First-principles data

* As2 Ba1 Co1 Rh1 (I-4m2): DFT-PBEsol bulk modulus B0 85 GPa
* Al1 Pd7 (Fm-3m): DFT-PBEsol bulk modulus B0 199 GPa
* Co3 Nb1 Ni1 Rh1 (R3m): DFT-PBEsol bulk modulus B0 239 GPa
* Ag1 Hg2 In1 S2 Se2 (Cm): PET-OMat-S (machine-learned potential) bulk modulus B0 43 GPa